Computed values

| compound | symmetry | case | functional | EC − ED (HSE06) [eV] | HSE06-calculated depth ΔE of the deepest defect level from the closer of Ec and Ev [eV] |
|---|---|---|---|---|---|
| NaMgH3 | R-3 | Ca on Na's site | the study of a defect in HSE06 (on r2SCAN's structures) | 0.50 | 0.50 |